{"formula": "ZnCl* → Zn* + Cl* on Rh(111)", "xc": "rev-vdW-DF2", "Zn-Cl distance in the transition state (breaking bond) [Å]": 2.54, "magnitude of the transition state's imaginary frequency (rigid slab) [cm-1]": 36, "net Bader charge on the adsorbate in the transition state [e]": 0.00, "zero-point correction to the forward barrier [eV]": -0.01}
{"formula": "Zn(C2H5)2Cl* dissociation to Zn(C2H5)2* + Cl* at the (0001) surface of ruthenium", "xc": "rev-vdW-DF2", "remark": "a reactant or product has no intact minimum; further bonds break past the saddle", "Zn-Cl distance in the transition state (breaking bond) [Å]": 2.65, "magnitude of the transition state's imaginary frequency (rigid slab) [cm-1]": 98, "net Bader charge on the adsorbate in the transition state [e]": -0.44, "zero-point correction to the forward barrier [eV]": 0.00}
{"formula": "the reaction ZnCl* → Zn* + Cl* on Ni(111)", "xc": "rev-vdW-DF2", "Zn-Cl distance in the transition state (breaking bond) [Å]": 2.51, "magnitude of the transition state's imaginary frequency (rigid slab) [cm-1]": 49, "net Bader charge on the adsorbate in the transition state [e]": -0.12, "zero-point correction to the forward barrier [eV]": -0.01}
{"formula": "the reaction ZnCl* + H* → Zn* + HCl* on Cu(111)", "xc": "rev-vdW-DF2", "Zn-Cl distance in the transition state (breaking bond) [Å]": 4.42, "Cl-H distance in the transition state (forming bond) [Å]": 1.61, "magnitude of the transition state's imaginary frequency (rigid slab) [cm-1]": 687, "net Bader charge on the adsorbate in the transition state [e]": -0.13, "zero-point correction to the forward barrier [eV]": -0.11}